First-principles data

Task: estimate the r2SCAN+D3(BJ)-ATM result for cubic Cu2ZrY (space group Fm-3m).
Answer: density of states N(E) averaged over approximately E_F ± 0.2 eV 1.006 states/eV per atom, mean carrier speed at the Fermi energy 3.000 10⁵ m/s, near-E_F spin polarization 43.67 % and maximum local spin moment 0.396 Bohr magnetons

Task: estimate the LDA result for trigonal Cu2LaBaSb2 (space group P-3m1).
Answer: density of states N(E) averaged over approximately E_F ± 0.2 eV 0.593 states/eV per atom

Q: What does r2SCAN+SOC give for trigonal Y3AsS2 (space group P-3m1) (with the lattice vectors of Sc3AsS2)?
A: The density of states N(E) averaged over approximately E_F ± 0.2 eV is 0.302 states/eV per atom.

Q: What does r²SCAN give for tetragonal Y2NBi (space group P4/nmm) (+2% isotropic strain within the (110) plane)?
A: The density of states N(E) averaged over approximately E_F ± 0.2 eV is 0.064 states/eV per atom, the energy relative to the unstrained structure is 10.26 meV/atom and the mean in-plane stress σ_∥ (positive = tensile) is 3.339 GPa.

Task: estimate the HSE result for tetragonal Al2Zn4TiSc (space group P4/mmm).
Answer: density of states N(E) averaged over approximately E_F ± 0.2 eV 0.275 states/eV per atom, near-E_F spin polarization 40.32 % and maximum local spin moment 1.135 Bohr magnetons

Q: What does rev-vdW-DF2 give for hexagonal Hf4SiC2As (space group P-6m2) (with the lattice vectors of Ti4SiC2As)?
A: The density of states N(E) averaged over approximately E_F ± 0.2 eV is 0.306 states/eV per atom.

Q: What does mBEEF give for Co2NbSi2 (space group I4/mmm) (+1.6% biaxial strain in the (100) plane)?
A: The density of states N(E) averaged over approximately E_F ± 0.2 eV is 0.434 states/eV per atom, the energy relative to the unstrained structure is 7.306 meV/atom and the mean in-plane stress σ_∥ (positive = tensile) is 6.184 GPa.

Q: What does GGA-PBEsol give for orthorhombic PtNb (space group Pmma) (+3.6% shear deformation between [010] and [001])?
A: The density of states N(E) averaged over approximately E_F ± 0.2 eV is 0.851 states/eV per atom, the mean carrier speed at the Fermi energy is 4.044 10⁵ m/s, the energy relative to the unstrained structure is 5.191 meV/atom and the shearing stress (τ) is 2.892 GPa.

Task: estimate the HSEsol+SOC result for orthorhombic Ta2CSi (space group Pmn2_1).
Answer: density of states N(E) averaged over approximately E_F ± 0.2 eV 0.247 states/eV per atom

Q: What does HSE give for orthorhombic Co3V2 (space group Immm) (at 12 GPa) (remark: doubtful: it relaxed to a cell whose proportions differ from the given one's by over 8%)?
A: The density of states N(E) averaged over approximately E_F ± 0.2 eV is 0.540 states/eV per atom.

Task: estimate the r²SCAN result for orthorhombic ordered CaPd2Si0.5Ge0.5Bi (space group Amm2).
Answer: density of states N(E) averaged over approximately E_F ± 0.2 eV 0.456 states/eV per atom

Task: estimate the GGA-PBEsol result for L12 Ir3Hf.
Answer: density of states N(E) averaged over approximately E_F ± 0.2 eV 0.686 states/eV per atom and mean carrier speed at the Fermi energy 5.066 10⁵ m/s